First-principles data

r2SCAN predicts that a tetragonal CoLaAsN(101) slab (P4/nmm) (La-terminated, with Co beneath) has a magnetization integrated within the sphere around each topmost Co atom of 1.27 μ_B.

r2SCAN predicts that an orthorhombic GaRh2La2(010) slab (Cmce) (La-terminated, with Rh beneath) has a γ_surf of 0.93 J/m^2.

HSE06 gives N on O's site in SrZr4(PO4)6 (R-3) (site 18f at 0.0 0.18 0.09) a (+1/0) charge transition level above the VBM of 1.44 eV, a donor ionization energy (+1/0) of 4.97 eV, an acceptor ionization energy (0/-1) of 2.67 eV and a (0/-1) charge transition level below the CBM of 3.74 eV.

r2SCAN with HSE06 band edges predicts that Mg(Al) in cubic Al2ZnS4 (Fd-3m) (remark: further charges may be stable) has a zero-phonon line for electron capture in charge state 0 of 3.00 eV.

r2SCAN with HSE06 band edges gives Br(Te) in monoclinic RuAsTe (P21/c) (remark: further charges may be stable) an unpaired electron count at charge +1 of 0.00 and an unpaired electron count at charge 0 of 1.

r2SCAN+U gives the (100) surface of Mn3SiO4F2 (Pnma) (ending in 2 F over MnO, from the bulk band edges) an IP of 5.97 eV.

r2SCAN+U gives the (021) surface of RbMnCl3·2H2O (P-1) (ending in ClH over RbMnClH2O2) a magnetization integrated within the sphere around each topmost Mn atom of 4.21 μ_B.

r2SCAN with HSE06 band edges gives V(Sb) in half-Heusler PtScSb (remark: further charges may be stable) an acceptor ionization energy (0/-1) of 0.26 eV, a (0/-1) charge transition level below the CBM of 0.68 eV, a (-1/-2) charge transition level above the VBM of 0.49 eV and a (-1/-2) charge transition level below the CBM of 0.45 eV.

r2SCAN+rVV10 predicts that a monoclinic Y2CaTe2Se2(111) slab (P2/m) (Se-terminated, with CaY2Te2 beneath) has an outward relaxation of surface Se atoms relative to the slab center of 0.33 angstrom.

r2SCAN gives tetragonal Ga2ZnSiAs4 (I-42m) an enthalpy of formation of -0.37 eV atom⁻¹.

r2SCAN predicts that a tetragonal ordered SrZr0.5Ti0.5O3(110) slab (I4/m) (Sr2O2-terminated, with O beneath, from the bulk band edges) has an E_vac − E_CBM of 1.12 eV.

r2SCAN with HSE06 band edges gives Bi vacancy in kyawthuite (BiSbO4) (C2/c) (in the growth that favours it most) (remark: further charges may be stable) a charge-state +3 formation energy (E_F at the VB maximum) of 2.56 eV, a charge-state +2 formation energy (E_F at the VB maximum) of 3.05 eV, a charge-state +1 formation energy (E_F at the VB maximum) of 3.76 eV, a charge-state 0 formation energy (E_F at the VB maximum) of 5.25 eV, a charge-state -1 formation energy (E_F at the VB maximum) of 6.65 eV and a charge-state -3 formation energy (E_F at the VB maximum) of 9.98 eV.

r2SCAN+U predicts that an orthorhombic MnFeO4B(110) slab (Pnma) (terminated by half a plane of O, with O beneath) has an empty surface state depth below E_C of 0.41 eV and a direction-averaged surface stress (tensile positive) of 1.6 N/m.

r2SCAN with HSE06 band edges predicts that Li on Mg's site in Mg2PN3 (Cmc21) (remark: further charges may be stable) has a FWHM at 300 K of the luminescence from electron capture by a centre of charge 0 of 0.64 eV.

HSE06 predicts that the Hf(Al)-Si(Al) complex in corundum (Al2O3) has a pairing energy for Fermi level at the valence band maximum (positive if bound) of -0.36 eV, a pairing energy for Fermi level in the middle of the gap (positive if bound) of -0.36 eV and a pairing energy for neutral pair from neutral constituents (positive if bound) of 3.14 eV.

r2SCAN+rVV10 gives a rhombohedral TbTlSe2(0001) slab (R-3m) (terminated by half a plane of Tl, with Se beneath, from the bulk band edges) (remark: 4f levels left out) an IP of 3.73 eV.